Calculated properties

Calculations on an Al(CH3)3I adsorbate on γ-phase TiAl(110) with Al termination with rev-vdW-DF2 (remark: this method missed its lab check) yield a formation energy ΔEf with respect to solid aluminum and gaseous CH4, HI and H2 of -0.10 eV. Calculations on wurtzite GaN alloyed with Sc at 50% of the cation sites ((0001) thin film under 0% biaxial strain, one quasirandom Ga24Sc24N48 supercell) with PBEsol (remark: not checked against measurements) yield a cell length a of 3.380 Å and a c-axis lattice parameter of 5.090 Å. With r²SCAN-D4/SMD//B3LYP-D4 with no outer waters, we obtain for the stepwise complex formation [ZnCl3(H2O)]⁻ + Cl⁻ ⇌ [ZnCl4]²⁻ + H2O in water (remark: the same calculation in ωB97M-V/SMD missed its lab check; the method's mean absolute error on like measurements is 8.8 log units) a log10 of the stability constant at 25 °C of 5.2. Calculations on the gas-phase reaction AlPhCl2 → AlCl2 + Ph with a collision-limit estimate on PBE0-D3(BJ) (remark: not checked against measurements) yield a log10 of an upper bound on the high-pressure rate constant in s⁻¹ at 200 °C of -22.1, a log10 of an upper bound on the high-pressure rate constant in s⁻¹ at 300 °C of -14.8 and a log10 of an upper bound on the high-pressure rate constant in s⁻¹ at 400 °C of -9.7.